corundum (aluminium oxide), F–vacancy defect pair (F_O–V_Al), charge -1, spin 1/2, about C1 symmetry, nucleus: Al with 6 O at 1.75 to 2.08 Å, 1.94 Å from the atom with the most spin
functional: DD-PBE0 on HSE06 geometries
quadrupole coupling eQVzz/h of ²⁷Al: -6.36 MHz
net spin on the atom (in its Voronoi cell): -0.006 electrons